Computed values

- splitting of Si(OH)F<sub>2</sub>–CH<sub>3</sub> (a cluster mimicking low-k organosilica) at the Si–C bond by HF under aqueous conditions, plus 3 explicit H2O, etchant conc. 1 M, proceeding associatively: PBE0-D3(BJ)/SMD//B3LYP-D4 (remark: this method missed its lab check) Gibbs free energy barrier at 25 °C (largest rise from the reactants or any preceding minimum) 145.3 kJ/mol, log10 of the Eyring rate constant per bond (s⁻¹) at 25 °C and 1 M etchant -12.7
- the aqueous cleavage of the Si-O bond of Si(OSiH3)(OH)2-OSiH3 (a cluster model of SiO2) by water (helped by H2PO4⁻), 3 further explicit waters, etchant at 1 mol/L, an alternative to the lowest path found, associative path: LC-ωPBE-D3(BJ)/SMD//B3LYP-D4 (remark: this method missed its lab check) Gibbs free energy barrier at 25 °C (largest rise from the reactants or any preceding minimum) 63.7 kJ/mol